Calculations on zircon-type hafnium silicate with WC yield a hole mass (harmonic mean over directions) of 2.232 m_e.
With r²SCAN, we obtain for osmium sesquisilicide (space group Pbcn) (biaxially strained by +3% in the (001) plane) (remark: doubtful) a hole mass (harmonic mean over directions) of 0.697 m_e.
Calculations on ordered W0.5Mo0.5S1.25Se0.75 (space group Pm) with GFN1-xTB (tight binding) yield a hole mass (harmonic mean over directions) of 0.996 m_e.
With GLLB-SC, we obtain for Ga3P2As (space group P3m1) a hole mass (harmonic mean over directions) of 0.201 m_e.
With PBE, we obtain for ordered In0.75Ga0.125Al0.125N (space group P3m1) a hole mass (harmonic mean over directions) of 0.159 m_e.
Calculations on cubic double perovskite Ba2BiSbO6 (biaxially strained by -1.2% in the (001) plane) with PBE yield a hole mass (harmonic mean over directions) of 0.663 m_e, an energy relative to the unstrained cell of 4.270 meV/atom and a mean in-plane stress, positive in tension of -3.355 GPa.
Calculations on Lu4AlNbO10 (space group Cc) (biaxially strained by +1.5% in the (001) plane) with r²SCAN+D3(BJ) (remark: doubtful) yield a hole mass (harmonic mean over directions) of 3.642 m_e.
Calculations on In3AlP4 (space group Cm) with r²SCAN+D3(BJ) yield a hole mass (harmonic mean over directions) of 0.248 m_e.